Within r2SCAN meta-GGA, Zr at the Ir/TiN coincidence phase boundary with (111) planes facing each other and Ti-terminated TiN (Γ = 1/1.02 atoms/nm², 16:13 interface supercell, twisted by 13.9°, TiN lattice strained 0.8% and 0.8%) (remark: not checked against measurements; an idealized interface, with no sites tried inside the TiN) is found to have a segregation energy at the most stable site, relative to a substitutional site in bulk Ir (negative = favorable segregation) of 0.02 eV.

Within r2SCAN meta-GGA, Sn at the Σ5 (310)[001] symmetric tilt grain boundary in fcc Ir (one solute atom per 0.94 nm²) (remark: this method missed its lab check) is found to have a segregation energy at the most stable site, relative to a substitutional site in bulk Ir (negative = favorable segregation) of -1.11 eV.

the Ir(111)/Si-terminated 3C-SiC(111) coincidence interface containing Ag (Γ = 1/0.77 atoms/nm², 4:3 interface supercell, twisted by 30°, SiC lattice strained 1.9% and 1.9%) was studied in RPBE (remark: not checked against measurements; an idealized interface, with no sites tried inside the SiC), where its segregation energy at the most stable site, relative to a substitutional site in bulk Ir (negative = favorable segregation) equals -0.78 eV.

P at the coherent Ir(111)/Ru(0001) interface (replacing iridium 3.3 Å away from the interface, one solute atom every 0.77 nm², ruthenium strained 0.5% and 0.5% to fit a 1:1 ratio of surface cells at 0° rotation) was studied in r2SCAN meta-GGA (remark: not checked against measurements; an idealized interface, with no sites tried inside the Ru), where its segregation energy relative to a substitutional site in bulk Ir (negative = favorable segregation) equals -0.06 eV.

P at the Ir(111)/bilayer graphene coincidence interface (solute coverage of one atom per 0.83 nm², surface unit cells matched 13:16, relative rotation 13.9°, -0.5% and -0.5% strain on graphene) was studied in r2SCAN+rVV10 (remark: not checked against measurements; an idealized interface, with no sites tried inside the graphene), where its segregation energy at the most stable site, relative to a substitutional site in bulk Ir (negative = favorable segregation) equals -2.35 eV.

Within DFT (PBEsol), Cu at the coincidence interface of Ir(111) with bcc Ta(110) (one solute atom per 0.77 nm², matched at 6:5 surface cells, rotated by 19.5°, Ta strained by 0.8% and -1.3%) (remark: not checked against measurements; an idealized interface, with no sites tried inside the Ta) is found to have a segregation energy at the most stable site, relative to a substitutional site in bulk Ir (negative = favorable segregation) of -0.19 eV.

Ge at the Ir(111)/α-quartz SiO₂(0001) coincidence interface with O-terminated SiO₂ (lowest-energy interstitial site, 1 solute per 0.83 nm², 13:4 surface-cell coincidence, twist 13.9°, SiO₂ strain -0.4% and -0.4%) was studied in r2SCAN meta-GGA (remark: not checked against measurements; an idealized interface, with no sites tried inside the SiO2; the partner has distorted; may depend strongly on the coverage), where its segregation energy relative to a substitutional site in bulk Ir (negative = favorable segregation) equals -2.01 eV.